{"formula": "amorphous Ga-Zn oxide (Ga:Zn = 2:1)", "case": "Zn atom (neighbours O at 1.96, 2.00 and 2.14 Å; H at 1.63 Å; nearest metal Ga at 2.86 Å; 1.63 Å from the defect) at an O vacancy holding one H (charge +1; as H on metal; the missing O was bonded to 2 Ga and 2 Zn; nearest metals Zn at 1.9 Å, Ga at 1.9 Å, Zn at 2.4 Å, Ga at 2.4 Å and Zn at 3.4 Å)", "xc": "r²SCAN ΔSCF", "remark": "not checked against measurements; a learned potential made the glass; without the cell's charged background, about 0.2 eV higher per unit of positive charge", "core-level Zn 2p binding-energy shift (relative to its element's mean in the defect-free film) [eV]": 0.52}
{"formula": "amorphous In-Zn oxide (In:Zn = 1:2)", "case": "nearest metal to an H on metal at an O vacancy holding two H (charge 0)", "xc": "LAK ΔSCF on r²SCAN geometries", "remark": "not checked against measurements; a learned potential made the glass; some sites include a lasting rearrangement of the glass", "core-level Zn 2p binding-energy shift (relative to its element's mean in the defect-free film, mean over 13 sites where that is Zn) [eV]": 0.12, "core-level Zn 2p binding-energy shift (relative to its element's mean in the defect-free film, lowest of 13 sites where that is Zn) [eV]": -0.24, "core-level Zn 2p binding-energy shift (relative to its element's mean in the defect-free film, highest of 13 sites where that is Zn) [eV]": 0.74, "scatter (1σ) of the core-level Zn 2p binding-energy shift (over 13 sites where that is Zn) [eV]": 0.23, "core-level Zn 2p binding-energy shift (relative to its element's mean in the defect-free film, mean over the 9 sites where it's bonded to 3 O and 1 H) [eV]": 0.18, "core-level Zn 2p binding-energy shift (relative to its element's mean in the defect-free film, mean over the 3 sites where it's bonded to 4 O and 1 H) [eV]": 0.08}
{"formula": "amorphous In-Ga-Zn-O (In:Ga:Zn = 3:1:1)", "case": "random atom, undefected", "xc": "LAK ΔSCF on r²SCAN geometries", "remark": "not checked against measurements; a learned potential made the glass", "core-level Zn 2p binding-energy shift (relative to its element's mean in the defect-free film, lowest of 16 sites) [eV]": -0.31, "core-level Zn 2p binding-energy shift (relative to its element's mean in the defect-free film, highest of 16 sites) [eV]": 0.83, "scatter (1σ) of the core-level Zn 2p binding-energy shift (over 16 sites) [eV]": 0.32, "core-level Zn 2p binding-energy shift (relative to its element's mean in the defect-free film, mean over the 9 sites where it's bonded to 4 O) [eV]": 0.01, "core-level Zn 2p binding-energy shift (relative to its element's mean in the defect-free film, mean over the 5 sites where it's bonded to 5 O) [eV]": 0.01}
{"formula": "InGaZnO₄ quenched into the amorphous state at 3 K ps⁻¹", "case": "Zn atom (with a share of the trapped electrons; neighbours O at 1.94, 2.08 and 2.32 Å; H at 1.75 Å; nearest metal Ga at 2.53 Å; 1.33 Å from the defect) at an O vacancy holding one H (charge -1; as H on metal; the missing O was bonded to 1 In, 1 Ga and 2 Zn; nearest metals Zn at 1.3 Å, Ga at 1.9 Å, Zn at 1.9 Å, In at 2.6 Å and Ga at 3.2 Å)", "xc": "HSE06 ΔSCF on r²SCAN geometries", "remark": "not checked against measurements; a learned potential made the glass; it may ionize in a larger cell; metals trap two of the electrons, and in HSE06 such forms are almost never as stable as charge +1; without the cell's charged background, about 0.2 eV higher per unit of positive charge", "core-level Zn 2p binding-energy shift (relative to its element's mean in the defect-free film) [eV]": -0.10}